- clean (10-10) surface of AlN, reaction SiMe3(NMe2) → SiMe3* + NMe2* (dissociative adsorption), 0.93 nm² surface cell: ωB97M-V//r²SCAN+rVV10 (remark: not checked against measurements) adsorption energy before reaction (negative if bound) -2.05 eV, reaction energy (from the separated reactants to the product) -2.84 eV
- SiO2(101) surface (α-cristobalite) bearing 4.9 OH/nm² as single silanols, reaction O-SiH2(NHtBu)* + H2O → O-SiH2(OH)* + tBuNH2 (co-reactant's ligand exchange; following O-H* + SiH2(NHtBu)2 → O-SiH2(NHtBu)* + tBuNH2; the grafted Si is bonded to one O of the surface), 1.63 nm² surface cell: ωB97M-V//r²SCAN+rVV10 (remark: not checked against measurements) adsorption energy before reaction (negative if bound) -0.68 eV, reaction energy (from the separated reactants to the separated products) -0.32 eV, reaction energy (from the separated reactants to the adsorbed products, before desorption) -1.11 eV, desorption energy of the gaseous product 0.79 eV
- clean Si(001)-2×1 with rebonded SB steps, reaction SiHCl3(g) → SiCl3* + H* (dissociative adsorption) at two neighbouring rebonded atoms at a step's foot (bare Si and bare Si), 4.73 nm² cell: rev-vdW-DF2//r²SCAN+rVV10 (remark: not checked against measurements; the steps were kept buckled, though a level form with spins is lower in some methods) adsorption energy before reaction (negative if bound) -0.47 eV
- otherwise clean GaN(11-20) surface, reaction H2(g) + C2H5* → H* + C2H6(g) (exchange with a surface group; the molecule's H atom bonds to the surface group's C atom, and the rest of the molecule stays on the surface) at a surface Ga atom, H on an adjacent N, 1.14 nm² surface cell: ωB97M-V//r²SCAN+rVV10 (remark: not checked against measurements) adsorption energy before reaction (negative if bound) -0.16 eV, reaction energy (from the separated reactants to the separated products) -0.04 eV, reaction energy (from the separated reactants to the adsorbed products, before desorption) -0.45 eV, desorption energy of the gaseous product 0.42 eV